Relaxed structures from a DFT study of Ta(HN(CH3)2)(N(CH3)2)4N adsorbed on N-terminated ε-TaN(10-11)

They can include metastable forms and reference structures, such as a clean host or a free molecule. Learned potentials proposed many of the starting structures, and made any amorphous part.

A slab (C10H31N90Ta85), relaxed in rev-vdW-DF2 with the first 98 atoms held:
216
Lattice="14.9646 0 0 -5.2147 13.088 0 0 0 27.5" pbc="T T F"
N 11.251 1.442 6
N 1.955 3.312 6
N 7.623 5.182 6
N -1.673 7.051 6
N 3.996 8.921 6
N 9.664 10.791 6
N 0.368 12.661 6
Ta 7.607 0.112 6.553
Ta 13.276 1.981 6.553
Ta 3.98 3.851 6.553
Ta 9.648 5.721 6.553
Ta 0.352 7.59 6.553
Ta 6.02 9.46 6.553
Ta -3.276 11.33 6.553
N 3.023 0.073 6.961
Ta 1.599 1.541 6.961
N 8.692 1.943 6.961
Ta 7.267 3.411 6.961
N -0.604 3.812 6.961
Ta -2.029 5.281 6.961
N 5.064 5.682 6.961
Ta 3.64 7.15 6.961
N 10.732 7.552 6.961
Ta 9.308 9.02 6.961
N 1.436 9.422 6.961
Ta 0.012 10.89 6.961
N 7.105 11.291 6.961
Ta 5.68 12.76 6.961
Ta 4.886 1.101 7.369
Ta 10.555 2.971 7.369
Ta 1.259 4.841 7.369
Ta 6.927 6.711 7.369
Ta -2.369 8.58 7.369
Ta 3.3 10.45 7.369
Ta 8.968 12.32 7.369
N -0.182 1.239 7.922
N 5.487 3.109 7.922
N 11.155 4.979 7.922
N 1.859 6.848 7.922
N 7.527 8.718 7.922
N -1.769 10.588 7.922
N 3.9 12.457 7.922
N 6.716 0.673 8.447
N 12.385 2.542 8.447
N 3.089 4.412 8.447
N 8.757 6.282 8.447
N -0.539 8.151 8.447
N 5.129 10.021 8.447
N -4.167 11.891 8.447
Ta 8.741 1.212 9
Ta -0.555 3.081 9
Ta 5.113 4.951 9
Ta 10.782 6.821 9
Ta 1.486 8.69 9
Ta 7.154 10.56 9
Ta -2.142 12.43 9
Ta 12.029 0.772 9.408
N 4.157 1.173 9.408
Ta 2.733 2.641 9.408
N 9.826 3.043 9.408
Ta 8.401 4.511 9.408
N 0.529 4.912 9.408
Ta -0.895 6.381 9.408
N 6.198 6.782 9.408
Ta 4.773 8.251 9.408
N -3.098 8.652 9.408
Ta 10.442 10.12 9.408
N 2.57 10.521 9.408
Ta 1.146 11.99 9.408
N 8.239 12.391 9.408
Ta 0.352 0.332 9.816
Ta 6.02 2.201 9.816
Ta 11.689 4.071 9.816
Ta 2.393 5.941 9.816
Ta 8.061 7.811 9.816
Ta -1.235 9.68 9.816
Ta 4.433 11.55 9.816
N 10.248 0.469 10.369
N 0.952 2.339 10.369
N 6.62 4.209 10.369
N 12.289 6.078 10.369
N 2.993 7.948 10.369
N 8.661 9.818 10.369
N -0.635 11.688 10.369
N 7.85 1.772 10.894
N -1.446 3.642 10.894
N 4.223 5.512 10.894
N 9.891 7.382 10.894
N 0.595 9.251 10.894
N 6.263 11.121 10.894
N -3.033 12.991 10.894
Ta 4.206 0.442 11.447
Ta 9.875 2.312 11.447
Ta 0.579 4.181 11.447
Ta 6.247 6.051 11.447
Ta -3.049 7.921 11.447
Ta 2.619 9.79 11.447
Ta 8.288 11.66 11.447
Ta 3.882 3.735 11.846
Ta 9.547 5.606 11.845
Ta 5.924 9.345 11.847
N -1.961 9.752 11.84
Ta -3.381 11.216 11.845
N 14.592 0.392 11.854
Ta 13.181 1.867 11.854
N 5.299 2.262 11.854
N 10.969 4.144 11.861
N 1.655 6.006 11.874
Ta 0.248 7.476 11.864
N 7.335 7.872 11.856
N 3.707 11.61 11.854
Ta 2.295 13.081 11.853
Ta 1.489 1.429 12.262
Ta 7.155 3.297 12.263
Ta 12.837 5.189 12.288
Ta 3.522 7.033 12.27
Ta 9.19 8.909 12.262
Ta -0.099 10.784 12.266
Ta 5.568 12.65 12.266
N 11.388 1.579 12.796
N 2.097 3.448 12.802
N 7.759 5.311 12.795
N -1.54 7.184 12.813
N 4.141 9.054 12.789
N 9.797 10.926 12.787
N 0.512 12.792 12.794
N 3.308 0.952 13.314
N 8.975 2.828 13.336
N 5.348 6.579 13.331
N 11.006 8.451 13.326
N 7.382 12.183 13.337
N -0.326 4.699 13.411
N 1.709 10.272 13.369
Ta 5.39 1.593 13.925
Ta 11.037 3.488 13.928
Ta 7.407 7.213 13.93
Ta -1.88 9.096 13.893
Ta 3.794 10.951 13.923
Ta 9.457 12.822 13.938
Ta 1.744 5.311 13.987
Ta -0.746 2.857 14.239
Ta 4.951 4.766 14.245
Ta 10.565 6.651 14.232
Ta 8.562 1.03 14.273
N 0.78 1.536 14.322
N 6.44 3.41 14.316
N 12.062 5.313 14.292
N 2.836 7.137 14.313
N 8.468 9.029 14.325
Ta 6.974 10.385 14.267
N -0.835 10.93 14.306
Ta -2.339 12.258 14.273
N 4.848 12.776 14.322
Ta 1.337 8.516 14.377
Ta 11.956 0.744 14.587
Ta 2.705 2.561 14.583
Ta 8.325 4.473 14.59
Ta 4.686 8.222 14.602
Ta 10.349 10.099 14.585
Ta 1.073 11.95 14.608
Ta -1.04 6.347 14.772
N 3.238 4.374 15.142
N -0.527 8.253 15.12
N 5.222 10.062 15.149
N 6.813 0.692 15.159
N 12.474 2.579 15.163
N 8.833 6.303 15.157
N -4.089 11.911 15.172
N 0.719 5.752 15.762
H 1.468 10.613 16.514
H 11.761 7.957 16.597
H 3.592 7.814 16.684
H 1.494 3.646 16.836
H 12.527 4.438 16.817
H 3.364 5.751 16.81
N 1.573 8.503 16.751
H 11.279 5.664 16.883
H 3.395 9.608 16.854
H -0.125 9.793 16.857
N -1.722 6.473 16.965
C 2.988 8.628 17.149
C 0.941 9.786 17.102
C 12.275 5.403 17.282
C -2.4 7.737 17.33
H -1.712 8.587 17.314
H -0.794 4.072 17.457
Ta 0.518 6.57 17.519
H 0.686 2.297 17.731
C 1.055 3.336 17.795
C 3.427 5.654 17.897
N -0.049 4.266 18.136
H 3.68 4.597 18.108
H 3.143 8.499 18.235
H 1.099 10.077 18.153
H 4.269 6.267 18.277
H -2.867 7.664 18.322
H 12.147 5.269 18.37
N 2.181 6.046 18.542
H 1.828 3.391 18.57
N -0.156 7.437 19.331
H -0.869 2.842 19.501
C -0.575 3.906 19.471
H 1.659 8.518 19.571
H -1.443 4.519 19.724
H -2.014 6.486 19.709
C 2.314 5.799 19.971
C 0.677 8.399 20.043
H 0.189 9.394 20.088
H 0.204 4.075 20.223
H 2.61 4.748 20.164
C -1.323 7.204 20.159
H 3.119 6.428 20.397
H -1.888 8.137 20.362
H 1.382 6.006 20.504
H 0.849 8.089 21.094
H -1.022 6.801 21.151
